First-principles data

BaSiTe₃(100) [P1̄], 22.6 Å thick by DFT (r2SCAN) => surface energy 0.1 J/m²
CsAcS2 [R3m], (11-20) surface, 8.8 Å film by DFT (r2SCAN) => surface energy 0.6 J/m²
AlB₃P₂As₂(112̄0) [P3m1], 8.4 Å thick by hybrid DFT (HSE06) (remark: doubtful: it includes the strain energy of another functional's geometry) => surface energy 0.6 J/m²
SrMgAu(010) [Pnma], 4.5 Å thick by DFT (PBEsol) => surface energy 0.7 J/m²
LaIrCoO₆(112̄0) [P312], 10.1 Å thick by DFT (r2SCAN) (remark: doubtful) => surface energy 1.3 J/m²
In2AlP3 [Cm], (010) surface, 6.1 Å film by PBEsol+D3(BJ) (remark: doubtful: it includes the strain energy of another functional's geometry) => surface energy 1.1 J/m²
Cd₂SnS₂Se(112̄0) [P3m1], 7.9 Å thick by SOGGA (remark: doubtful: it includes the strain energy of another functional's geometry) => surface energy 0.5 J/m²
CaScTiPt₂(100) [I4̄m2], 8.7 Å thick by DFT (r2SCAN) => surface energy 1.4 J/m²
CdZn₂S₃(010) [Cc], 11.7 Å thick by PBEsol+D3(BJ) (remark: doubtful: it includes the strain energy of another functional's geometry) => surface energy 0.8 J/m²
YB2C2 [I4/mcm], (101) surface, 10.6 Å film by r2SCAN+D3(BJ) => surface energy 2.0 J/m²
Zr₄CuC₂N(112̄0) [R3̄m], 6.6 Å thick by HISS (remark: doubtful: it includes the strain energy of another functional's geometry) => surface energy 2.6 J/m²
YInSnBr₆(112̄0) [P312], 3.7 Å thick by DFT (LDA) (remark: doubtful: it includes the strain energy of another functional's geometry) => surface energy 0.3 J/m²
Zr₄CoPt(100) [I422], 13.0 Å thick by r2SCAN+rVV10 => surface energy 2.1 J/m²
Ta3C2 [R-3c], (0001) surface, 9.9 Å film by PET-OMat-S (machine-learned potential) => surface energy 3.2 J/m²
Fe₃Pt₂Ni(110) [P4/mmm], 3.7 Å thick by DFT (r2SCAN) => surface energy 2.2 J/m²
tripotassium orthovanadate (K₃VO₄) [I4̄2m], (100) facet, 13.9 Å thick by r2SCAN+rVV10 => surface energy 0.4 J/m²
Na₃VBr₆(100) [C2], 10.1 Å thick by DFT (PBEsol) (remark: doubtful: the cells may differ in a second way, such as a distortion that only some of them made, so their differences needn't come from the stated change) => surface energy 0.1 J/m²
TiPdSi(001) [Pnma], 7.4 Å thick by MACE-MPA-0 (machine-learned potential) => surface energy 2.0 J/m²
YSc₄(110) [I4/m], 10.4 Å thick by DFT (LDA) (remark: doubtful: it includes the strain energy of another functional's geometry) => surface energy 1.4 J/m²
SrCoO6At [P312], (11-20) surface, 5.2 Å film by DFT (r2SCAN) => surface energy 0.7 J/m²
Ti₅Fe₄Ga(101) [P4/mmm], 8.6 Å thick by r2SCAN+rVV10 (remark: doubtful: it includes the strain energy of another functional's geometry) => surface energy 3.0 J/m²
Sr₃InO(112̄0) [P6₃/mmc], 10.9 Å thick by mBEEF (remark: doubtful: it includes the strain energy of another functional's geometry) => surface energy 0.7 J/m²
CaLaSi₂(001) [Cmcm], 6.6 Å thick by GAM (remark: doubtful: it includes the strain energy of another functional's geometry) => surface energy 0.9 J/m²
Na2CrF4 [P21/c], (010) surface, 18.7 Å film by DFT (PBEsol) => surface energy 0.4 J/m²
Au3Ag4 [Immm], (010) surface, 10.2 Å film by DFT (r2SCAN) => surface energy 1.1 J/m²
Ag₃Cu₄(010) [Cm], 6.9 Å thick by EAM (force field) => surface energy 1.2 J/m²
VRh₂Ga(100) [I4/mmm], 3.9 Å thick by DFT (PBEsol) => surface energy 2.3 J/m²
TiTaMoIr(110) [F4̄3m], 4.4 Å thick by DFT (r2SCAN) => surface energy 2.7 J/m²
D019 WIr₃(101̄0) [P6₃/mmc], 9.5 Å thick by DFT (PBEsol) => surface energy 3.3 J/m²
ordered Hf₀.₅Ti₀.₅Ni(112̄0) [R3̄m], 8.3 Å thick by PET-OMat-S (machine-learned potential) => surface energy 1.8 J/m²
Ba2YMoO6 [Fm-3m], (110) surface, 11.8 Å film by DFT (LDA) (remark: doubtful: it includes the strain energy of another functional's geometry) => surface energy 1.5 J/m²
AuO(110) [P2₁/c], 7.8 Å thick by DFT (r2SCAN) => surface energy 1.2 J/m²